Calculated properties

| crystal | space group | case | functional | remark | result |
|---|---|---|---|---|---|
| hydroxylated m-HfO₂(001) with 7.6 bridging OH/nm² | - | band of the rock of CH3 bonded to Si (mixed with the antisymmetric Si-C stretch of CH3 bonded to Si; the 3rd highest in wavenumber of 3 such; 2 modes per cell) at the reacting site after the step O-H* + SiMe3(NMe2) → O-SiMe3* + HNMe2, 1.1 nm² cell | rev-vdW-DF2 | such values missed their lab check in r2SCAN+rVV10; the product may have lower forms | harmonic vibrational frequency (intensity-weighted average) 661 cm-1 |
| otherwise passivated Si(001)-(2×1):H surface | - | reaction F* + H* → HF(g) (recombinative desorption) at the two atoms of one dimer (Si-F and Ge-H), 2.36 nm² cell | r2SCAN+rVV10 | its k-points omit Γ, so the gap may be too wide | E_HOMO (slab, vs. vacuum, before reaction) -5.47 eV; energy of the slab's lowest unoccupied state relative to the vacuum level before reaction -3.50 eV; E_HOMO − E_vac of the slab after the reaction step with any gaseous product removed -5.27 eV |
| Ni2Si | Pnma | randomly placed Ni atoms on Si sites, 12.0 per 100 lattice sites, or 36% of the Si sites, atoms at rest, averaged over directions | PBEsol + Kubo-Greenwood | not checked against measurements; a cell changed shape, which a film might not allow | residual electrical resistivity 61.0 μΩ cm; ratio of residual resistivity ρ0 to defect content 5.1 μΩ cm per % of sites |
| amorphous InGaZnO₄ | - | O atom (bonded to 3 Ga; 2.57 Å from the defect) at an O vacancy holding two H (charge 0; as two H on metals; the missing O was bonded to 1 In, 1 Ga and 1 Zn; nearest metals Ga at 1.8 Å, Zn at 2.2 Å, In at 2.3 Å, Zn at 2.8 Å and Ga at 3.6 Å) | LAK on r2SCAN geometries | such values missed their lab check; a learned potential made the glass; includes a lasting rearrangement of the glass | ¹⁷O quadrupole coupling C_Q (eQV_zz/h) 5.19 MHz |